formula & space group & case & theory & remark & result \\
\hline
gaseous As(O)H2 & - & name: dihydridooxoarsenic & ωB97X-D3(BJ) & - & zero-point energy correction 0.470 eV \\
SiO2 on Si(001) (model 2) & - & O atom (bonded to 2 Si at 1.61 to 1.62 Å with an angle of 124°; 5.0 Å into the amorphous SiO2 from the interface) in a stack & HSE06 ΔSCF & atoms' shifts narrowly missed their lab check; one small model of the interface & oxygen 1s binding energy minus its average over the interior of the amorphous SiO$_{2}$ layer -0.04 eV \\
cubic gallium antimonide & - & P substituting for Ga & DFT-HSE06 & - & minimum stable charge state 0.00 e \\
Zn at the (20-21)[1-210] symmetric tilt grain boundary in hcp Ru & - & substituting for Ru 1.2 Å from the boundary plane, one solute atom per 0.72 nm² & DFT-r2SCAN & this method missed its lab check & energy change on moving the solute from a substitutional site in bulk Ru to the segregation site -0.39 eV \\
oxygen interstitial in a-InGaZnO$_{4}$ & - & - & DFT-r2SCAN & a learned potential made the glass; not checked against measurements, and a related check on crystals missed & SD of the (0/-2) CTL over sites 0.18 eV; std. dev. among sites of the 0/-2 transition energy level w.r.t. the VBM 0.23 eV \\
gaseous Nb(O)Me & - & name: methyloxoniobium & ωB97M-V//ωB97X-D3(BJ) & not checked against measurements; spin-contaminated & EA_vert 0.93 eV \\
cubic zinc selenide & - & H-vacancy pair ($\mathrm{H_{i}}$–$\mathrm{V_{Se}}$), charge +1, C2v symmetry, local vibrational mode: the 2nd highest of 3, a bend or wag of H across its bonds to Zn and Zn & HSE06 at r2SCAN's lattice & - & harmonic vibrational frequency (64-site supercell, single k-point) 778 cm^-1 \\
aqueous conversion of [Ru(C2H7NO)(H2O)4]²⁺ (octahedral, singlet, ligand bound by 1 alcohol OH and 1 amine N, protonated at coordinated alcohol O) to [Ru(C2H7NO)(H2O)5]²⁺ (octahedral, singlet, ligand bound by 1 amine N, protonated at alcohol O) & - & balanced by liquid water; ligand, in any protonation state: ethanolamine & ωB97M-V/SMD//B3LYP-D4 with no outer waters & not checked against measurements & standard Gibbs free energy change at 25 °C 19.0 kJ/mol \\
Hf$_{0.5}$Zr$_{0.5}$O$_{2}$ in the polar orthorhombic Pca2_1 structure with Al replacing 6.25% and Ga replacing 6.25% of the cations, charge-balanced by vacancies on 3.12% of the O sites & - & stress-free, one quasi-random Hf14Zr14Al2Ga2O62 cell, single domain, axis 1 the long one and 3 along the polarization as counted from fluorite & DFT-HSE06 & not checked against measurements; the polar phase is strongly distorted & elastic constant C$_{11}$ 281 GPa; elastic constant C$_{22}$ 370 GPa; elastic constant C$_{33}$ 366 GPa; elastic constant C$_{23}$ 125 GPa; elastic constant C$_{13}$ 75 GPa; elastic constant C$_{12}$ 111 GPa \\
gaseous RhCl(NH2)⁻ & - & triplet, anion of: amidochlororhodium & r2SCAN-D4//ωB97X-D3(BJ) & the singlet is spin-contaminated, so the true gap is probably about twice this & S–T gap E$_{singlet}$ − E$_{triplet}$ (without ZPVE) 0.34 eV \\
Pd(C5H7O2)2 at the bare Cu(111) surface & - & coverage 0.67 per nm², intact & r2SCAN+rVV10 & - & surface deformation energy 0.03 eV; deformation energy of the adsorbate 0.14 eV; interaction energy (E$_{int}$) of the distorted fragments, adsorbate and surface -2.14 eV; adsorption energy contribution from nonlocal vdW correlation -1.13 eV \\
PdY & Cmcm & - & PBEsol + Boltzmann transport & the same calculation in r2SCAN missed its lab check & electron mean free path in the a direction at 295 K, as the ρλ product over the electron-phonon resistivity 8.39 nm; phonon-limited electron mean free path at 295 K along the b axis, calculated as ρλ divided by the phonon-limited resistivity 8.81 nm; λ$_{c}$ at 295 K, electron mean free path from (ρλ)_c/ρ$_{ph}$,c 8.54 nm; current-weighted electron mean free path along the a axis at 295 K 9.12 nm; current-weighted electron mean free path along the b axis at 295 K 9.13 nm; current-weighted electron mean free path along the c axis at 295 K 9.05 nm \\
molybdenite (molybdenum disulfide) & P6$_{3}$/mmc & C substituting for Mo, with the pure elements as reservoirs & rev-vdW-DF2 with HSE06 band edges & not checked against measurements & defect formation energy at mid-gap 7.34 eV; lowest-formation-energy charge state at midgap -1 e \\
RhSnZr & P-62c & r2SCAN structure & PBEsol + Boltzmann transport with a constant mean free path & the same calculation in r2SCAN missed its lab check; so anisotropic that a polycrystal's value can lie far from the mean & ordinary R$_{H}$ at 295 K (H ∥ a, low-field limit, negative if electron-like) -9.17 ×10⁻¹⁰ m³/C; low-field ordinary Hall coefficient R$_{H}$ at 295 K for B ∥ c -16.7 ×10⁻¹⁰ m³/C; 295 K ordinary Hall coeff. (low field, avg. over directions, − for electrons, + for holes) -11.7 ×10⁻¹⁰ m³/C \\
EtSH adsorbed on amorphous HfO2 with 6.7 OH per nm² & - & coverage 0.84 per nm², intact & r2SCAN+rVV10 & one small patch, and a learned potential made the glass & net charge of the adsorbed species by Bader partitioning 0.03 e; VL shift upon adsorption -0.10 eV \\
gas-phase reaction Ti(NMe2)3(OtBu) → Ti(NMe2)3 + OtBu & - & - & a collision-limit estimate on r2SCAN-D4//PBE0-D3(BJ) & not checked against measurements & log10 of an upper bound on the high-pressure rate constant in s⁻¹ at 200 °C -29.9; log10 of an upper bound on the high-pressure rate constant in s⁻¹ at 300 °C -21.3; log10 of an upper bound on the high-pressure rate constant in s⁻¹ at 400 °C -15.2 \\